orthorhombic Si2GeO6 (space group C222, #21), uniaxially strained by +1.6% along [100] by PBEsol → E_strain 1.286 meV atom⁻¹, axial stress under uniaxial loading (tensile positive) 1.910 GPa
cubic SrTiO3 (space group Pm-3m), -2% biaxial strain in the (001) plane by PBE → E_strain 11.64 meV atom⁻¹, mean in-plane stress (negative in compression) -7.853 GPa
Sr2CaO3 (space group P-3m1), +2.4% biaxial strain in the (0001) plane, other dimensions held by PBE → E_strain 11.77 meV atom⁻¹, mean in-plane stress (negative in compression) 4.744 GPa
hexagonal SiC (space group P-6m2, #187), uniaxially strained by +1% along [1-100] by r2SCAN+rVV10 → E_strain 2.121 meV atom⁻¹, axial stress under uniaxial loading (tensile positive) 4.883 GPa
ilmenite CdSnO3 (space group R-3), +3% uniaxial strain along [0001] by LDA → E_strain 4.334 meV atom⁻¹, axial stress under uniaxial loading (tensile positive) 3.947 GPa
rhombohedral BaAg2Pb (space group R-3m, #166), uniaxial strain ∥ [0001]: -3%, transverse dimensions constant by PET-OMat-S (machine-learned potential) → E_strain 2.288 meV atom⁻¹, axial stress under uniaxial loading (tensile positive) -0.806 GPa
tetragonal PbO, -0.5% (001) biaxial strain by r2SCAN+D3(BJ) → E_strain 0.425 meV atom⁻¹, mean in-plane stress (negative in compression) -0.638 GPa
1T-HfSe2 (space group P-3m1), +3% biaxial strain in the (0001) plane by LDA → E_strain 18.99 meV atom⁻¹, mean in-plane stress (negative in compression) 4.143 GPa
monoclinic HfZr2TiO8 (space group Cm, #8), uniaxial strain ∥ [100]: -3.6%, transverse dimensions constant by r2SCAN → E_strain 13.09 meV atom⁻¹, axial stress under uniaxial loading (tensile positive) -8.198 GPa
monoclinic SnSi4C2Ge3 (space group Cm, #8), uniaxially strained by -2% along [001] by GFN1-xTB (tight binding) → E_strain 4.004 meV atom⁻¹, axial stress under uniaxial loading (tensile positive) -3.476 GPa
corundum-type In2O3 (space group R-3c, #167), applied [1-100]–[0001] shear of +1.5% by r2SCAN+D3(BJ) → E_strain 0.596 meV atom⁻¹, σ_shear 1.006 GPa
2H-GaAs, uniaxially strained by +3.6% along [0001] by AM05 → E_strain 12.44 meV atom⁻¹, axial stress under uniaxial loading (tensile positive) 4.532 GPa